Task: estimate the PBEsol result for BaSrPdO3 (Imm2).
Answer: average volume per atom 16.1 Å3/atom

Q: What does SevenNet-0 (machine-learned potential) give for rhombohedral Al₂As₃In₂Sb (#160)?
A: The average volume per atom is 27.9 Å3/atom.